Simulation summary

* AlGaBN₃ [P2₁], neutral missing Al atom, supercell size: 36 atoms, reference: pure elements: HSE06 (remark: doubtful: it includes the strain energy of another functional's geometry) ΔE_f 8.43 eV
* Pd₄MgSr₂Sb₃ [P4̄m2], neutral missing Sb atom (5-fold site), supercell size: 30 atoms, reference: pure elements: r2SCAN ΔE_f 2.81 eV
* Mo₄W₃Ta₄ [C2/m], neutral missing W atom (next to 4 Mo, 2 Ta and 2 W), supercell size: 44 atoms, reference: pure elements: HSE06 (remark: doubtful: it includes the strain energy of another functional's geometry) ΔE_f 4.71 eV
* NbTa₅C₆ [P3̄m1], neutral missing Ta atom (site 2 of 3), supercell size: 48 atoms, reference: pure elements: r²SCAN+SOC (remark: doubtful: it includes the strain energy of another functional's geometry) ΔE_f 3.94 eV
* GaBSb₂ [R3m], neutral Ga on the B site, supercell size: 28 atoms, reference: pure elements: PET-OMat-S (machine-learned potential) ΔE_f -1.62 eV
* L21 InAg₂Sc, neutral missing Ag atom, supercell size: 64 atoms, reference: pure elements: r²SCAN+SOC ΔE_f 0.55 eV
* Zn₂BeSe₂Te [P3m1], neutral missing Zn atom (next to 4 Se), supercell size: 24 atoms, reference: pure elements: PET-OMat-S (machine-learned potential) ΔE_f 2.99 eV
* TiSi₂NbC₄ [P3m1], neutral missing Nb atom, supercell size: 32 atoms, reference: pure elements: HSE06 (remark: doubtful: it includes the strain energy of another functional's geometry) ΔE_f 4.25 eV
* PtY₂Si [Amm2], neutral missing Pt atom, supercell size: 24 atoms, reference: pure elements: r2SCAN ΔE_f 2.81 eV
* Sn₂RhIrMg₄ [P6̄m2], neutral Rh on the Ir site, supercell size: 32 atoms, reference: pure elements: PBEsol ΔE_f -0.23 eV
* ordered Sn₀.₄Si₀.₁Ge₀.₅ [Cm], neutral missing Sn atom (site 3 of 4), supercell size: 30 atoms, reference: pure elements: SevenNet-0 (machine-learned potential) ΔE_f 0.72 eV
* V₃Ti₅C₄ [Cm], neutral missing C atom (site 4 of 4), supercell size: 36 atoms, reference: pure elements: HSE06 (remark: doubtful: it includes the strain energy of another functional's geometry) ΔE_f 2.87 eV
* MoY₃C₃ [Cmcm], neutral missing Mo atom, supercell size: 28 atoms, reference: pure elements: r²SCAN+SOC (remark: doubtful: it includes the strain energy of another functional's geometry) ΔE_f 5.33 eV
* NpAl2 [Fd-3m], neutral Np-on-Al antisite, 24-atom cell, Np-rich: PBEsol ΔE_f 1.29 eV
* Rh3Al [P4/mbm], neutral Rh vacancy (13-fold site), 32-atom cell, Al-rich: HSE06 (remark: doubtful: it includes the strain energy of another functional's geometry) ΔE_f 1.57 eV
* Zn₂CdMg₃S₆ [R3m], neutral missing Mg atom (site 2 of 3), supercell size: 48 atoms, reference: pure elements: r²SCAN+rVV10 (remark: doubtful: it includes the strain energy of another functional's geometry) ΔE_f 6.34 eV